formula & case & functional & mean bond distance of the stretching bonds [Å] \\
\hline
α-cristobalite SiO2(101) with 4.9 single silanols per nm² & band of the O-H stretch of weakly hydrogen-bonded OH bonded to Si (the lower in wavenumber of 2 such; 2 modes per cell) at the reacting site before the step O-H* + SiMe3(NMe2) → O-SiMe3* + HNMe2, 1.6 nm² cell & rev-vdW-DF2 & 0.981 \\